Computed values

Task: estimate the r²SCAN+rVV10 result for an unsupported (-101) nanosheet comprising 8 cationic layers of m-HfO2 (P21/c) (with 3 HCl taken up on each face per 35 Å² cell) (remark: not checked against measurements).
Answer: layer-averaged bond length for cation layer 1 (layer 1 outermost, both faces averaged) 2.183 Å, layer-averaged bond length for cation layer 2 (layer 1 outermost, both faces averaged) 2.128 Å, layer-averaged bond length for cation layer 3 (layer 1 outermost, both faces averaged) 2.125 Å and layer-averaged bond length for cation layer 4 (layer 1 outermost, both faces averaged) 2.124 Å

Task: estimate the r²SCAN+rVV10 result for a freestanding ZrO2 membrane with (001) faces and 6 cation layers, derived from the polar oIII polymorph (Pca2_1) (polar axis c, in-plane lattice relaxed, with areas as cut, bare, faces named by its polarization as cut) (remark: not checked against measurements; the film left that phase as it relaxed, and what it became depends on the search).
Answer: average nearest-neighbour bond length in cation plane 1 starting from the polarisation's positive face 2.075 Å, average nearest-neighbour bond length in cation plane 2 starting from the polarisation's positive face 2.119 Å, average nearest-neighbour bond length in cation plane 3 starting from the polarisation's positive face 2.129 Å, average nearest-neighbour bond length in cation plane 4 starting from the polarisation's positive face 2.129 Å, average nearest-neighbour bond length in cation plane 5 starting from the polarisation's positive face 2.119 Å and average nearest-neighbour bond length in cation plane 6 starting from the polarisation's positive face 2.075 Å

Q: What does r²SCAN+rVV10 give for an unsupported (001) nanosheet comprising 6 cationic layers of m-Hf0.5Zr0.5O2 (P21/c) (Hf and Zr in alternate planes, 1×2 cell, bare) (remark: not checked against measurements)?
A: The layer-averaged bond length for cation layer 1 (layer 1 outermost, both faces averaged) is 2.046 Å, the layer-averaged bond length for cation layer 2 (layer 1 outermost, both faces averaged) is 2.130 Å and the layer-averaged bond length for cation layer 3 (layer 1 outermost, both faces averaged) is 2.132 Å.